Simulation summary

Al2GeS [I-42d, #122] by HSE06 => strong-absorption edge at α = 10 × 10⁴ cm⁻¹ 2.747 eV, spectral reflectance at 589 nm 28.73 %, n(589 nm) 3.310, extinction coefficient κ (λ = 589 nm) 0.004, n(193 nm) 1.820, extinction coefficient κ (λ = 193 nm) 2.314
Cd2Zn2SeTe3 [P-4m2, #115] by HSE06 => strong-absorption edge at α = 10 × 10⁴ cm⁻¹ 2.965 eV, spectral reflectance at 589 nm 23.69 %, n(589 nm) 2.889, extinction coefficient κ (λ = 589 nm) 0.136, n(193 nm) 1.771, extinction coefficient κ (λ = 193 nm) 2.060